DFT results

[r2SCAN+rVV10//rev-vdW-DF2] reaction HCOOH* → HCO* + OH* on Mo(321) precovered with 2.4 (Cp) per nm², lateral cell area: 1.67 nm² (remark: the same calculation in rev-vdW-DF2 missed its lab check on clean surfaces' barriers; the layer has a lower arrangement that the search missed; the clean surface's cell may differ in width): change in transition-state energy from the clean surface, with both energies relative to the gas = 0.03 eV
[RPBE//rev-vdW-DF2] reaction Ir(MeCp)(cod)* + O* → Ir(cyclo[C(CH2)CHCHCHCH])(cod)* + OH* on Ir(111) precovered with 5.0 O per nm², 1.61 nm² cell, cod: 1,5-cyclooctadiene (remark: the clean surface's cell may differ in width): change in transition-state energy from the clean surface, with both energies relative to the gas = 0.06 eV
[rev-vdW-DF2] reaction HCOOH* → HCO* + OH* on Rh(211) precovered with 1.7 (MeCp) per nm², lateral cell area: 1.78 nm² (remark: this method missed its lab check on clean surfaces' barriers; the layer has a lower arrangement that the search missed; the clean surface's cell may differ in width): change in transition-state energy from the clean surface, with both energies relative to the gas = -0.13 eV